First-principles data

Task: estimate the r2SCAN+rVV10 result for a shorted capacitor of wurtzite Al0.67Sc0.33N (0001) between Pt(110) electrodes (8 cation planes thick, ordered alloy with zigzag chains of the rarer cation, fcc Pt strained to fit the film, abrupt single-domain model, at the interface that the polarization points toward) (remark: not checked against measurements; the electrode is strained by up to 6.5%).
Answer: density of atomic contacts across the interface between film-side N and electrode-side Pt 2.4 per nm², smallest interatomic separation between film-side N and electrode-side Pt 2.34 Å, average N(film)–Pt(electrode) bond length 2.34 Å, density of atomic contacts across the interface between film-side Al and electrode-side Pt 14.5 per nm², smallest interatomic separation between film-side Al and electrode-side Pt 2.53 Å and average Al(film)–Pt(electrode) bond length 2.68 Å